First-principles data

| compound | case | functional | remark | result |
|---|---|---|---|---|
| 2-atom Sb cluster on the bare, p(2×2)-reconstructed Ge(100) surface with buckled dimers | lowest-energy 2D structure, lying flat | r2SCAN+rVV10 | - | smallest Sb-Sb separation within the cluster 2.86 Å; distance to the nearest surface Ge atom 2.68 Å; net atomic charge summed over the cluster, Bader method 0.13 e; m_s of the cluster (Hirshfeld, net) 0.0 Bohr magnetons; adhesion energy relative to the free cluster frozen in its supported geometry (positive = bound) 4.30 eV |
| gaseous AlCl3(thf) | name: trichloro(tetrahydrofuran)aluminium | binary-encounter-Bethe (BEB) theory on G0W0 levels//ωB97X-D3(BJ) | not checked against measurements | electron energy at the ionization cross section maximum 72 eV |